When an O atom (bonded to 2 O) of intact adsorbed O3 on bare β-Si3N4(10-10) (coverage 0.76 per nm²) is calculated with PBEsol ΔSCF on r2SCAN+rVV10 geometries (remark: its lab check passed, but had no case like this; a bond of the surface opens; less sure, as electrons probably drifted into a level that the hole pulls down), the O 1s BE (vs. E_vac of the adsorbate-free surface, one-point calibration to experiment) is 540.43 eV.
When an O atom (in C2H2F3O2; bonded to H and C) of reacted CF3COOH (turned into C2H2F3O2 (with H from the slab, on Si)) on Si(111), with one H on each top Si atom (coverage 0.87 per nm²) is calculated with r2SCAN ΔSCF on r2SCAN+rVV10 geometries (remark: other products may be lower), the O 1s BE (vs. E_vac of the adsorbate-free surface, one-point calibration to experiment) is 538.24 eV.
We ran PBEsol ΔSCF on r2SCAN+rVV10 geometries on an O atom (in C6H18N3O3Ti; bonded to H and O; donating an H bond to O) of the adsorbed product of the step O-Ti(NMe2)3* + O3 → O-Ti(NMe2)2(NMeCH2-OOOH)* (earlier: Ti(NMe2)4 binds at O-H and loses NMe2 as HNMe2) on (001)-oriented anatase TiO2 after surface hydroxylation (4.7 × 10¹⁴ terminal OH groups/cm²) (coverage = 0.78/nm2) (remark: its lab check passed, but had no case like this; the real surface's full reconstruction is left out; the product may have lower forms; less sure, as electrons probably drifted into a level that the hole pulls down) and found that its O 1s BE (vs. E_vac of the adsorbate-free surface, one-point calibration to experiment) is 538.95 eV and its O 1s BE shift from the substrate signal is 3.27 eV.
We ran PBEsol ΔSCF on r2SCAN+rVV10 geometries on an O atom (in HO2; bonded to O, and to Ti of the surface) of reacted O3 (split into HO2 (with H from the slab, on Ti) and O (on Ti)) on TiN(111) slab capped by a complete layer of NH in place of the next N plane (coverage = 1.08/nm2) (remark: its lab check passed, but had no case like this; an idealized termination; other products may be lower) and found that its O 1s binding energy (referenced to the Fermi level, calibrated to one measured line) is 530.99 eV.
When an O atom (bonded to C and Ti, and to Al of the surface; one of 3 alike) of intact adsorbed Ti(OMe)4 on bare α-Al2O3(0001) (coverage 0.73 per nm²) is calculated with r2SCAN ΔSCF on r2SCAN+rVV10 geometries (remark: its lab check passed, but had no case like this), the O 1s BE (vs. E_vac of the adsorbate-free surface, one-point calibration to experiment) is 537.48 eV, the O 1s BE shift from the substrate signal is 2.14 eV, the O 1s CLS in the initial-state approximation, relative to the substrate peak is 2.01 eV and the screening component of the substrate-referenced oxygen 1s binding-energy shift is 0.13 eV.
We ran PBEsol ΔSCF on r2SCAN+rVV10 geometries on a surface O atom (bonded to 2 Zr, and to Si of the adsorbate; 0.1 Å above the adsorbate-free surface's top heavy atom) beside intact adsorbed SiF4 on bare monoclinic ZrO2(-111) (coverage 0.75 per nm²) (remark: its lab check passed, but had no case like this; at best metastable, as a reacted form is lower) and found that its O 1s BE (vs. E_vac of the adsorbate-free surface, one-point calibration to experiment) is 536.11 eV and its O 1s BE shift from the substrate signal is 0.77 eV.
When an added O atom (bonded to 1 Al at 1.85 Å, 1 Hf at 2.02 Å and 2 Ti at 2.22 to 2.36 Å; 1.2 Å outside the electrode's outer plane) at interstitial O (1.2 Å outside the electrode's outer plane) in a stack of Ti3AlC(001)/a-HfO2/Ti3AlC(001) stack is calculated with PBEsol ΔSCF on r2SCAN geometries (remark: atoms' shifts narrowly missed their lab check; one small model of the interface; includes a wider rearrangement of the stack; the stack's own moments are left out; the oxide's binding energies are probably too high), the O 1s BE (vs. E_F, calibrated to one measured line) is 531.10 eV.
We ran r2SCAN ΔSCF on r2SCAN+rVV10 geometries on an O atom (in OH; bonded to H, and to S of the surface; accepting an H bond from S, donating an H bond to S) of reacted atomic O (turned into OH (with H from the slab, on S)) on zinc-blende ZnS(110), with one H2S for each top Zn, a third of them split into SH and H (coverage 0.82 per nm²) (remark: its lab check passed, but had no case like this; the surface is metastable, as it has a lower form; other products may be lower; less sure, as electrons probably drifted into a level that the hole pulls down) and found that its O 1s BE (vs. E_vac of the adsorbate-free surface, one-point calibration to experiment) is 537.65 eV.